Hf3ZrRh4 (R-3m); r²SCAN; average volume per atom: 17.4 Å^3/atom